{"formula": "TiTaAlN", "sg": "P-6m2", "case": "neutral N vacancy, 32-atom cell, from the pure elements", "xc": "r2SCAN+SOC", "remark": "doubtful", "E_f [eV]": 3.21}
{"formula": "ZrFeCo4", "sg": "F-43m, no. 216", "case": "aluminum replacing iron, on 1 of 4 sublattice sites", "xc": "HSE", "density of states N(E) averaged over approximately EF ± 0.4 eV [states/eV per atom]": 0.402, "spin polarisation of the electronic states near the Fermi level [%]": -22.78, "total spin moment per cell [μB]": 33.32, "maximum site-projected spin moment [μB]": 3.366}
{"formula": "GaAl5P3As3", "sg": "Pmm2", "case": "neutral Al vacancy (site 1 of 5), 24-atom cell, from the pure elements", "xc": "SevenNet-l3i5 (machine-learned potential)", "E_f [eV]": 2.78}
{"formula": "YRh2Sn", "sg": "P63/mmc, no. 194", "case": "indium replacing tin, on 1 of 8 sublattice sites", "xc": "HSE12", "density of states N(E) averaged over approximately EF ± 0.4 eV [states/eV per atom]": 0.447}